With r²SCAN with HSE06 band edges, we obtain for an In vacancy defect in orthorhombic CuInHfS4 [Imma, #74] (under the most favorable growth conditions for the defect) (remark: further charges may be stable) a formation energy with Fermi level at valence band top (charge +1) of 1.92 eV, a formation energy with Fermi level at valence band top (charge -1) of 2.94 eV, a formation energy with Fermi level at valence band top (charge -2) of 3.76 eV and a formation energy with Fermi level at valence band top (charge -3) of 4.00 eV.

Calculations on a Li atom occupying a Sr lattice site in δ′-SrSiO3 (4e position (0.22, 0.1, 0.13), grown under conditions most conducive to this defect) with r²SCAN with HSE06 band edges (remark: further charges may be stable) yield a formation energy with Fermi level at valence band top (charge +1) of 2.36 eV, a formation energy with Fermi level at valence band top (charge 0) of 1.93 eV and a formation energy with Fermi level at valence band top (charge -1) of 3.52 eV.

With r²SCAN with HSE06 band edges, we obtain for a Li atom occupying a Sr lattice site in monoclinic Sr2In2O5 [C2/m, #12] (under the most favorable growth conditions for the defect) (remark: further charges may be stable) a formation energy with Fermi level at valence band top (charge +1) of 1.78 eV, a formation energy with Fermi level at valence band top (charge 0) of 1.37 eV and a formation energy with Fermi level at valence band top (charge -1) of 2.41 eV.

With r²SCAN with HSE06 band edges, we obtain for Cl on O's site in CsSb(PO4)2 [P-3] (site 2d at 1/3 2/3 0.15, in the growth that favours it most) a formation energy with Fermi level at valence band top (charge +1) of -1.42 eV and a formation energy with Fermi level at valence band top (charge -1) of 5.30 eV.